DFT results

Q: What does r²SCAN give for WPd3 [I4/mmm]?
A: The density of states within about 0.2 eV of the Fermi level is 0.616 states/eV per atom, the mean Fermi velocity is 4.181 10⁵ m/s, the Drude plasma energy (mean over directions) is 4.796 eV, the Drude plasma energy (in the basal plane) is 5.521 eV, the Drude plasma energy (along c) is 2.835 eV and the resistivity times mean free path, ρλ (mean over directions) is 10.30 10⁻¹⁶ Ω m².